First-principles data

According to HSE06 hybrid DFT, Cd2Be2SSe3 (space group P3m1) has a cell volume per atom of 21.9 Å³/atom.

According to MS-B86bl, HfP<sub>2</sub>V<sub>3</sub> (space group I4mm) (biaxially strained by -1.5% in the (110) plane) has a cell volume per atom of 13.6 Å³/atom.